First-principles data

With transition-state theory on r2SCAN+rVV10, we obtain for (3-aminopropyl)triethoxysilane adsorbed on amorphous Al₂O₃ surface with an OH density of 7.2 nm⁻² (1.11 nm² cell, gas at 10 Pa) (remark: not checked against measurements; crowded by its periodic images; one patch of a glass that a learned potential made; the slab has a lower form) a log10 θ_mol,eq (fractional, non-reactive) at 250 °C of 0.0.
Calculations on the solution-phase equilibrium NH₃ + [Pb(NH₃)(H₂O)₅]²⁺ ⇌ [Pb(NH₃)₂(H₂O)₂]²⁺ + 3 H₂O (solvent: water) with LC-ωPBE-D3(BJ)/SMD//B3LYP-D4 with no outer waters (remark: the same calculation in ωB97M-V/SMD missed its lab check; the method's mean absolute error on like measurements is 8.8 log units) yield a log K for binding at 25 °C of 6.8.
Calculations on the surface reaction Ta(NH₂)(HF)F₃* → Ta(NH₂)F₃* + HF* on the N termination of ε-phase TaN(10-11) with rev-vdW-DF2 (remark: this method missed its lab check; freeing the products takes more than this barrier; a reactant or product has no intact minimum) yield an activation barrier relative to the adsorbed reactant of 0.11 eV.
Calculations on a vacancy of Sb beside a vacancy of Sb in free-standing monolayer antimonene (buckled honeycomb) with rev-vdW-DF2 yield a stable charge state at midgap Fermi level of 0.00 e.
Calculations on a Zn atom (neighbours O at 1.87, 1.98, 2.04 and 2.31 Å; nearest metal Zn at 2.77 Å; 2.53 Å from the defect) at interstitial H (charge +1; as a hydroxyl; nearest metals Ga at 2.3 Å, Zn at 2.5 Å, Zn at 2.6 Å, Ga at 2.6 Å and Zn at 2.8 Å) in amorphous phase of InGaZnO₄ (270 K/ps quench) with HSE06 ΔSCF on r2SCAN geometries (remark: not checked against measurements; a learned potential made the glass; includes a lasting rearrangement of the glass; without the cell's charged background, about 0.2 eV higher per unit of positive charge) yield a Zn 2p chemical shift in binding energy, referenced to the average of all Zn sites in the defect-free film of 0.54 eV.
With r2SCAN+rVV10, we obtain for the band of the bend of SiH bonded to two Cl and Si (the higher in wavenumber of 2 such; one mode per cell) at the reacting site after the step SiH2Cl2(g) → SiHCl2* + H* (at two bonded surface atoms (bare Si and bare Si)) on Si(110) covered with hydrogen except at the reacting site (1.3 nm² cell) (remark: not checked against measurements; this method's intensities are noisy on Si and Ge, and weak ones by twofold or more; the product may have lower forms) an infrared band strength per cell for out-of-plane polarisation of 0.2 km/mol.
Calculations on the vapor-phase conversion of MoF₆ and SiCl₃ into MoF₅ and SiCl₃F by an abstraction mechanism with CCSD(T)//ωB97X-D3(BJ) (remark: the same calculation in ωB97M-V missed its lab check on transition metals' reaction enthalpies) yield a ΔrH(298 K) of -295.1 kJ/mol.
With harmonic transition-state theory on rev-vdW-DF2, we obtain for the reaction CH3NC(CH3)NC* → CH2NC(CH3)NC* + H* on Rh(111) (remark: this method missed its lab check on barriers) a log10(k1/s⁻¹), forward step, T = 200 °C of 8.1, a log10(k1/s⁻¹), forward step, T = 300 °C of 8.8, a log10(k1/s⁻¹), forward step, T = 400 °C of 9.3 and a base-10 logarithm of the per-site reverse rate constant in s⁻¹ at 300 °C and unit coverages of 6.6.
Calculations on zinc-blende-type GaN alloyed with Y at a cation fraction of 8.33% (stress-free, one quasi-random Ga44Y4N48 cell) with HSE06 on r2SCAN+rVV10 geometries (remark: not checked against measurements) yield an energy above the wurtzite phase of 31.7 meV per formula unit.
Calculations on the reaction [C2H3O2]* + MoCl5 → Cl* + [C2H3O2]MoCl4* at a full inhibitor layer of acetic acid (bound by AcOH → C2H3O2* + ½ H2; 7.6 per nm²), less one molecule per cell, on pristine Ru(0001) (1.57 nm² cell, gas at 10 Pa) with transition-state theory on r2SCAN+rVV10 (remark: not checked against measurements; from a constrained structure, not a true saddle; the adsorbed precursor is ionized, so this holds only at about one per cell; the top may be a constrained point on the way into the layer; with estimated vibrations) yield an activation energy for reaction out of the adsorbed state from the Arrhenius equation at 400 °C of 0.58 eV, a log₁₀ of the Arrhenius prefactor for the surface reaction starting from the adsorbed state, in s⁻¹, at 400 °C of 12.1, a log10[k(400 °C)/s⁻¹] for the adsorbed precursor state reacting of 7.7 and a log10 of the gross forward rate per site in s⁻¹ at 400 °C, not corrected for the reverse reaction of 4.1.
Calculations on Mn-doped orthorhombic Pbcn HfO₂ with 3.12% of cation sites doped and charge-compensating O vacancies on 1.56% of O sites (stress-free, one quasi-random Hf31MnO63 cell) with DFT-PBEsol (remark: not checked against measurements) yield a relative energy (polar Pca2_1 phase = 0) of 75.2 meV per formula unit.
With HSE06 on r2SCAN+rVV10 geometries, we obtain for the Ca_Li defect at the (11-20) 180° domain wall in R3c LiNbO₃ (the Y wall, charge +1, defect at (0.25, 0.25, 0.25) of the non-polar parent's rhombohedral cell, one defect per 82 Å² of wall) (remark: not checked against measurements; uncorrected for its images' field, which can attract the wall) a defect binding energy at the domain wall, where positive values favor binding of 0.030 eV and an energy difference between the two domains (absolute value) of 0.001 eV.
With LAK, we obtain for NiAs-type RhBi (r2SCAN structure) (remark: the lattice has imaginary phonons at 295 K in one or more functionals) a (ρ₀λ)_a, constant mean free path of 8.50 ×10⁻¹⁶ Ω m², a ρλ along the c axis at constant λ of 12.5 ×10⁻¹⁶ Ω m² and a ρ0λ from the directionally averaged conductivity in the constant-mean-free-path approximation of 9.52 ×10⁻¹⁶ Ω m².
With transition-state theory on HSE06-D3(BJ)//r2SCAN+rVV10, we obtain for (cyclopentadienyl)tris(dimethylamido)hafnium adsorbed on a full inhibitor layer of isopropanol (bound by iPrOH + OH* → C3H7O* + H2O; 5.0 per nm²) on amorphous HfO₂ surface with an OH density of 6.7 nm⁻² (1.19 nm² cell) (remark: not checked against measurements; one patch of a glass that a learned potential made; with estimated vibrations) a kB T² d ln k_des/dT for molecular desorption at 250 °C of 0.70 eV, a log10 k_des (k_des in s⁻¹) for desorption of the intact molecule at 150 °C of 10.8 and a log10 k_des (k_des in s⁻¹) for desorption of the intact molecule at 250 °C of 12.4.
Calculations on the point defect Cu(Ti) in anatase titanium dioxide (charge +2, spin 5/2, about Cs symmetry, nucleus: Ti with 6 O at 1.83 to 2.32 Å, 3.33 Å from the atom with the most spin) with hybrid DFT (HSE06) (remark: a lower, rearranged state exists) yield a site spin magnetisation (Voronoi-cell integration) of -0.037 electrons, a s contribution to the site's PAW-sphere spin magnetisation of -0.002 electrons, a Np↑ − Np↓ in the atom's PAW sphere of -0.005 electrons and a Nd↑ − Nd↓ in the atom's PAW sphere of -0.035 electrons.
Calculations on the aqueous oxidation of the Ge-H bond of GeH(GeH3)2-H (a cluster model of germanium) by H2O2 with F⁻ (3 further explicit waters, etchant at 1 mol/L, its parts already together, one-step oxidation) with LC-ωPBE-D3(BJ)/SMD//B3LYP-D4 (remark: this method missed its lab check; the change with temperature is unreliable; B3LYP-D4 and ωB97M-V disagree, so the saddle may be misplaced; ωB97M-V's barriers for Ge and SiGe are far above those from measured etch rates) yield a log₁₀(k_TST/s⁻¹) per bond (80 °C, [preassociated etchant] = 1 M) of -15.7.
Calculations on P(CH₃)₃ adsorbed on Al-terminated θ-CuAl₂(001) (1.46 nm² cell) with rev-vdW-DF2 yield a surface work function at 2.7 adsorbates/nm² of 2.05 eV and an average Bader charge per adsorbate at a coverage of 2.7 nm⁻² of -0.18 e.
Calculations on the gas-phase dissociation AlMe2(OPh)⁺ → AlMe(OPh)⁺ (rearranged) + CH3 with ωB97M-V//ωB97X-D3(BJ) (remark: not checked against measurements) yield a dissociation energy at 0 K of 2.09 eV.
Calculations on Al at the Σ11 [1-10] symmetric tilt grain boundary with (113) boundary plane in fcc Ir (substituting for Ir, 8.16 solute atoms per nm²) with PBEsol + Landauer transport (remark: the same calculation in r2SCAN missed its lab check on pure metals' clean boundaries; may not be converged) yield a solute-induced increase in specific grain boundary resistance of 0.545 fΩ m², a RA of 0.823 fΩ m², a mean electron reflectivity of 62.8 % and a G/A (Landauer) of 0.7626 ×10¹⁵ S/m².
With transition-state theory on optB88-vdW//r2SCAN+rVV10, we obtain for the reaction Hf(MeCp)2Me(OMe) → Hf(MeCp)2(OMe)* + Me* (Hf(MeCp)2Me(OMe) = methoxo(methyl)bis(methylcyclopentadienyl)hafnium) at a full inhibitor layer of trimethoxy(propyl)silane (bound by Si(nPr)(OMe)3 → SiC5H13O2* + CH2O* + ½ H2; 2.0 per nm²) on bare W(110) (1.48 nm² cell, gas at 10 Pa) (remark: not checked against measurements; an unconfirmed saddle; the inhibitors move aside, over an unknown barrier; with estimated vibrations) a log10[k(250 °C)/s⁻¹] for the adsorbed precursor state reacting of -8.9.
With CCSD(T)//ωB97X-D3(BJ), we obtain for the gas-phase dissociation VO(OH)3 → V(OH)3 + O (remark: not checked against measurements; some of this molecule's thresholds have a large triples correction) a bond dissociation energy at 0 K of 6.53 eV.
With dielectric-dependent range-separated hybrid r2SCAN, we obtain for rhodium-doped penta-PdSe₂ monolayer, rhodium on the palladium site, free-standing a stable charge state at midgap Fermi level of 0.00 e, a highest accessible stable charge state q of 0.00 e and a stable charge state, min. of -1 e.
Calculations on (diisopropylamino)silane adsorbed on amorphous SiO₂ with a methylated surface, used as a model of SiOCH, having 2.8 Si-CH₃ and 1.4 OH per square nanometer (1.45 nm² cell) with rev-vdW-DF2//r2SCAN+rVV10 (remark: not checked against measurements; one patch of a glass that a learned potential made; the slab may have a lower form) yield a molecular adsorption energy (negative if bound) of -0.69 eV.
With r2SCAN + spin-orbit coupling + Boltzmann transport with a constant mean free path, we obtain for CsC8 (space group P6/mmm) (r2SCAN structure) (remark: the same calculation in r2SCAN missed its lab check; so anisotropic that a polycrystal's value can lie far from the mean) a weak-field ordinary Hall coefficient at 295 K with the magnetic field along the a axis of -8.22 ×10⁻¹⁰ m³/C, an ordinary weak-field Hall coefficient at 295 K with the field along the c axis (negative for electron-like carriers) of 1.14 ×10⁻¹⁰ m³/C and a low-field ordinary Hall constant at 295 K, averaged over field directions (positive if hole-like) of -5.10 ×10⁻¹⁰ m³/C.